{"formula": "Hf(CN2)2", "sg": "Pbcn", "xc": "G0W0 with spin-orbit coupling", "computed band gap [eV]": 4.65}
{"formula": "BaNi8P4", "sg": "I4/m", "xc": "r2SCAN meta-GGA", "computed band gap [eV]": 0.00}